DFT results

## C7H16ClNO4 [P21]
r²SCAN+rVV10 results
effective electron mass in the a direction: 0.90 m_e
electron mass parallel to the b-axis: 1.7 m_e
conduction-band effective mass normal to the (001) plane: 31 m_e

## potassium magnesium indium bromide (K3MgIn3Br8) [R-3m, #166]
r²SCAN+rVV10 results
electron effective mass in the ab plane: 1.2 m_e
me*[001]: 0.76 m_e

## C14H12N2O [P-1]
r²SCAN+rVV10 results
electron effective mass along a direction 6° from [100]: 3.2 m_e
electron effective mass along a direction 11° from [001]: 7.3 m_e
effective mass of electrons (12° from the normal to the a–c plane): 24 m_e

## CaCuScSe2Te [Cmcm, #63]
r2SCAN meta-GGA results
effective electron mass in the a direction: 0.39 m_e
me*[001]: 1.8 m_e
electron mass parallel to the b-axis: 2.9 m_e

## F4HK5 [R-3m, #166]
r2SCAN meta-GGA results
electron effective mass in the ab plane: 0.58 m_e
me*[001]: 0.53 m_e

## lead protactinium molybdenum oxide (Pb2PaMoO6) [C2/m, #12]
r²SCAN+U results
electron mass in a direction 5° away from the perpendicular to the b–c plane: 0.26 m_e
electron mass parallel to the b-axis: 0.40 m_e
electron effective mass along a direction 5° from [001]: 0.72 m_e

## C14H19N3 [P21, #4]
r²SCAN+rVV10 results
electron mass parallel to the b-axis: 1.3 m_e
effective electron mass in the a direction: 3.7 m_e

## YSeI [Pmmn]
r²SCAN+rVV10 results
effective electron mass in the a direction: 0.62 m_e
electron mass parallel to the b-axis: 1.4 m_e
me*[001]: 1.6 m_e